Calculations on CdPb2S4Sn [No. 99] (under biaxial strain of +1% in the (001) plane) with HSE06 hybrid DFT yield a calculated energy band gap of 0.44 eV.